Calculated properties

| formula | symmetry | functional | result |
|---|---|---|---|
| Ag4In3Sn3 | P2/c | HSE06 | density of states within about 0.4 eV of the Fermi level 0.343 states/eV per atom |
| V4Ni3Co | P4/mmm | PBEsol | volume 11.6 Å³ per atom |